CdMg2O3 (space group P-3m1), (10-11)-oriented surface, outermost layer a half layer of O, subsurface Cd, from the bulk band edges by HSE06 -> electron affinity 2.48 eV